DFT (LDA) run on monoclinic Cu4Al2InGaO8 (space group C2/m, No. 12) (remark: doubtful: it includes the strain energy of another functional's geometry) finished: E_mix (ref. Cu2AlGaO4 and Cu2AlInO4, both P2/m) = 14.86 meV/atom